Computed values

Compound, Case, Theory, Remark, C_Q(¹⁷O) [MHz], Electric field gradient asymmetry parameter
amorphous InGaZnO4 with a low mass density of 5.53 g cm⁻³, "O atom (bonded to 2 In and 1 Zn; 2.86 Å from the defect) at an O vacancy holding two H (charge +2; as one H on metal and a hydroxyl; the missing O was bonded to 2 In and 1 Zn; nearest metals In at 2.1 Å, In at 2.1 Å, Zn at 2.6 Å, Zn at 3.6 Å and Zn at 3.6 Å)", r2SCAN, such values missed their lab check; a learned potential made the glass, 4.12, 0.77